Calculated properties

DD-RSH-CAM run on InP, C_{i} defect (remark: a lower state may be missing; this method missed its lab check on levels) finished: zero-phonon transition energy for hole capture by the q = 0 defect = 0.91 eV, E_rel (h⁺ capture at q = 0) = 0.43 eV, peak photon energy emitted if hole capture by the 0 charge state is radiative = 0.48 eV, PL FWHM (300 K, hole capture, initial charge 0) = 0.40 eV
r2SCAN with HSE06 band edges run on 4H-SiC (P63mc), Au_{C} defect, substitutional site 2b, coordination number 4 with Si ligands, mean bond length at the site 1.88 Å finished: zero-phonon transition energy for hole capture by the q = +1 defect = 1.72 eV, E_rel (h⁺ capture at q = +1) = 0.27 eV, mean phonon energy E_ph for capture of a hole by the +1 charge state = 78 meV, lower limit of the Huang-Rhys parameter for hole capture at q = +1 = 3.5, ΔE_b (classical, nonradiative hole capture, q = +1) = 1.93 eV, PL FWHM (300 K, hole capture, initial charge +1) = 0.36 eV
DD-RSH-CAM run on indium aluminum nitride InAl7N8 (Cm, monoclinic), Er substituting for In, an ordered alloy finished: 0–0 transition energy for electron capture starting from charge state +1 = 4.42 eV, lattice relaxation energy for electron capture by the +1 charge state = 0.81 eV, mean phonon energy E_ph for capture of an electron by the +1 charge state = 70 meV, lower limit on the Huang–Rhys factor for electron capture by a center of charge +1 = 11.6, classical barrier for electron capture by multiphonon emission at a center of charge +1 = 4.04 eV, vertical emission energy for radiative electron capture by the +1 state = 3.61 eV
DD-RSH-CAM run on zinc-blende CdS (F-43m), N on S's site (remark: this method missed its lab check on levels) finished: 0–0 transition energy for electron capture starting from charge state 0 = 1.54 eV, lattice relaxation energy for electron capture by the 0 charge state = 0.72 eV, mean phonon energy E_ph for capture of an electron by the 0 charge state = 25 meV, lower limit on the Huang–Rhys factor for electron capture by a center of charge 0 = 28.4, classical barrier for electron capture by multiphonon emission at a center of charge 0 = 0.23 eV, vertical emission energy for radiative electron capture by the 0 state = 0.82 eV
r2SCAN with HSE06 band edges run on CuAu-I GaAlAs2, P_{i} defect, atomically ordered alloy (remark: a lower state may be missing; a charge may not be stable) finished: 0–0 transition energy for electron capture starting from charge state 0 = 1.02 eV, lattice relaxation energy for electron capture by the 0 charge state = 0.20 eV, mean phonon energy E_ph for capture of an electron by the 0 charge state = 32 meV, lower limit on the Huang–Rhys factor for electron capture by a center of charge 0 = 6.4, classical barrier for electron capture by multiphonon emission at a center of charge 0 = 0.82 eV, luminescence band width at room temperature for capture of an electron by the defect with charge 0 = 0.26 eV
DFT-HSE06 run on Al7BN8 (Cm), Ta on B's site, an ordered alloy finished: zero-phonon transition energy for hole capture by the q = +1 defect = 2.99 eV, E_rel (h⁺ capture at q = +1) = 0.85 eV, mean phonon energy E_ph for capture of a hole by the +1 charge state = 84 meV, lower limit of the Huang-Rhys parameter for hole capture at q = +1 = 10.1, ΔE_b (classical, nonradiative hole capture, q = +1) = 1.34 eV, peak photon energy emitted if hole capture by the +1 charge state is radiative = 2.14 eV
r2SCAN with HSE06 band edges run on HfZrO4 (P21), C_{Hf} defect, atomically ordered alloy (remark: a charge may not be stable) finished: zero-phonon transition energy for hole capture by the q = -3 defect = 4.64 eV, E_rel (h⁺ capture at q = -3) = 1.23 eV, mean phonon energy E_ph for capture of a hole by the -3 charge state = 81 meV, ΔE_b (classical, nonradiative hole capture, q = -3) = 2.37 eV, PL FWHM (300 K, hole capture, initial charge -3) = 0.78 eV
DD-RSH-CAM run on tetragonal BaTiO3 (P4mm), interstitial Ru (remark: the perfect host is probably unstable at 0 K; a lower state may be missing; this method missed its lab check on levels) finished: zero-phonon transition energy for hole capture by the q = +2 defect = 2.38 eV, E_rel (h⁺ capture at q = +2) = 1.08 eV, mean phonon energy E_ph for capture of a hole by the +2 charge state = 62 meV, lower limit of the Huang-Rhys parameter for hole capture at q = +2 = 17.4, ΔE_b (classical, nonradiative hole capture, q = +2) = 0.39 eV, peak photon energy emitted if hole capture by the +2 charge state is radiative = 1.29 eV
r2SCAN with HSE06 band edges run on zincblende GeSi, Ag_{Si} defect finished: zero-phonon transition energy for hole capture by the q = -1 defect = 0.66 eV, E_rel (h⁺ capture at q = -1) = 0.10 eV, mean phonon energy E_ph for capture of a hole by the -1 charge state = 30 meV, lower limit of the Huang-Rhys parameter for hole capture at q = -1 = 3.4, ΔE_b (classical, nonradiative hole capture, q = -1) = 0.76 eV, PL FWHM (300 K, hole capture, initial charge -1) = 0.18 eV
DD-RSH-CAM run on B-Nb2O5 (C2/c), interstitial H (remark: a lower state may be missing; not checked against measurements) finished: zero-phonon transition energy for hole capture by the q = 0 defect = 4.12 eV, E_rel (h⁺ capture at q = 0) = 0.89 eV, mean phonon energy E_ph for capture of a hole by the 0 charge state = 94 meV, lower limit of the Huang-Rhys parameter for hole capture at q = 0 = 9.5, ΔE_b (classical, nonradiative hole capture, q = 0) = 2.93 eV, peak photon energy emitted if hole capture by the 0 charge state is radiative = 3.23 eV
DFT-HSE06 run on 2H-WSe2, Ge_{W} defect finished: zero-phonon transition energy for hole capture by the q = -2 defect = 0.92 eV, E_rel (h⁺ capture at q = -2) = 0.07 eV, peak photon energy emitted if hole capture by the -2 charge state is radiative = 0.85 eV, PL FWHM (300 K, hole capture, initial charge -2) = 0.14 eV
DFT-HSE06 run on GeAsSe (Pnna), N_{i} defect (remark: a lower state may be missing; this method missed its lab check on levels) finished: zero-phonon transition energy for hole capture by the q = -1 defect = 1.59 eV, E_rel (h⁺ capture at q = -1) = 0.28 eV, mean phonon energy E_ph for capture of a hole by the -1 charge state = 17 meV, lower limit of the Huang-Rhys parameter for hole capture at q = -1 = 16.4, ΔE_b (classical, nonradiative hole capture, q = -1) = 1.55 eV, peak photon energy emitted if hole capture by the -1 charge state is radiative = 1.31 eV